Simulation summary

Task: estimate the DFT-r2SCAN result for α-phase Ga$_2$O$_3$ (R-3c) where Si occupies 1.56% of the Ga sites, dopant density 6.5 × 10²⁰ cm⁻³ (periodically doped with neutral impurities, r2SCAN cell parameters from before doping, excluding SOC) (remark: the same calculation in HSE06 missed its lab check).
Answer: free-carrier optical mass for light polarised along c (rigid-band host, equal electron concentration) 0.385 m_0 and optical effective mass normal to c of the undoped host at the same electron density in the rigid-band approximation 0.368 m_0

Task: estimate the LAK on r²SCAN geometries result for heavily hafnium-doped GaN (P63mc, 6.25% of the gallium replaced, 2.7×10²¹ dopant atoms/cm³) (periodically doped with neutral impurities, r2SCAN cell parameters from before doping, excluding SOC) (remark: the same calculation in HSE06 missed its lab check).
Answer: free-carrier optical mass for light polarised along c (rigid-band host, equal electron concentration) 0.583 m_0 and optical effective mass normal to c of the undoped host at the same electron density in the rigid-band approximation 0.649 m_0

Q: What does DFT-r2SCAN give for anatase TiO$_2$ (I41/amd) containing 9.1×10²⁰ cm⁻³ substitutional W on Ti sites (3.12% site fraction) (periodically doped with neutral impurities, r2SCAN cell parameters from before doping, excluding SOC) (remark: the same calculation in HSE06 missed its lab check)?
A: The free-carrier optical mass for light polarised along c (rigid-band host, equal electron concentration) is 13.7 m_0 and the optical effective mass normal to c of the undoped host at the same electron density in the rigid-band approximation is 0.760 m_0.

Q: What does TASK on r²SCAN+rVV10 geometries give for Sb-substituted 2H-MoS$_2$ (P63/mmc, 2.08% of S replaced, N_Sb = 7.7×10²⁰ cm⁻³) (layered bulk crystal, periodic neutral dopants, pristine r2SCAN+rVV10 cell, no SOC) (remark: the same calculation in HSE06 missed its lab check)?
A: The conductivity effective mass along c for the undoped host with rigid bands at the same hole concentration is 1.02 m_0 and the optical mass m*$_{opt}$ normal to c (undoped host, rigid bands, same hole concentration) is 0.748 m_0.